First-principles data

Sn₂Ge₃C (P3m1, no. 156); r²SCAN; ΔEf 0.41 eV atom⁻¹
Ni₂CdZnSe₄ (I4̄2m, no. 121); GGA-PBEsol; ΔEf -0.29 eV atom⁻¹